Calculated properties

## BaF<sub>8</sub>Pm<sub>2</sub> (space group #12)
DFT-HSE06 results
remark: 4f levels left out
calculated E<sub>gap</sub>: 9.2 eV